{"compound": "2H-aluminum nitride(10-10) surface", "system": "d_slab = 5.4 Å", "method": "DFT-LDA", "remark": "doubtful: it includes the strain energy of another functional's geometry", "E_surf [J m-2]": 2.25}
{"compound": "Ru₂GeSi", "space_group": "P4/mmm", "method": "DFT (PBEsol)", "single-crystal elastic constant C33 [GPa]": 465.1, "single-crystal elastic constant C44 [GPa]": 74.39, "ν_VRH": 0.324, "speed of sound (longitudinal, polycrystalline) [km/s]": 6.345, "transverse elastic wave velocity in the polycrystal [km/s]": 3.240, "elastic Debye temperature θD [K]": 460.6}
{"compound": "LaLuCO(11-20) surface", "space_group": "R3m", "system": "d_slab = 5.3 Å", "method": "revPBE+D3(BJ)", "remark": "doubtful: it includes the strain energy of another functional's geometry", "E_surf [J m-2]": 2.14}
{"compound": "hexagonal tungsten disilicide(0001) surface", "space_group": "P6₂22", "system": "d_slab = 4.4 Å", "method": "DFT (PBEsol)", "WF [eV]": 4.49, "measured": "WSi2 (I4/mmm): work function = 4.62 eV"}
{"compound": "Cd₄ZnTe₅", "space_group": "P1", "method": "DFT (PBEsol)", "calculated energy band gap [eV]": 0.71, "measured": "Cd0.8Zn0.2Te (alloy, F-43m): optical gap = 1.57 eV (300 K, transmission cut-on energy, optical transmission)"}
{"compound": "Al₂Cu", "space_group": "P-3m1", "system": "Sn_Al center, site fraction 1/18", "method": "DFT (PBEsol)", "density of states within about 0.4 eV of the Fermi energy [states/eV per atom]": 0.263}
{"compound": "Hf₂TaC₃", "space_group": "P-3m1", "method": "SevenNet-l3i5 (machine-learned potential)", "mean atomic volume [Å3/atom]": 12.1}
{"compound": "NaHF2", "space_group": "I4/mcm", "system": "Ca substituting for Na, 1 in 8", "method": "DFT (PBE)", "remark": "doubtful: it includes the strain energy of another functional's geometry", "substitution energy [eV]": 0.67}